Simulation summary

HfPtS2Se2 in #164 by GW (G0W0@HSE06) -> computed widest gap near the Fermi level 1.158 eV, computed gap between filled and empty levels 1.158 eV
W2S3Te, Ta(W) (next to 5 S and 1 Te) in a sheet, 1/12 substitution by PET-OMat-S (machine-learned potential) -> substitution energy -1.0 eV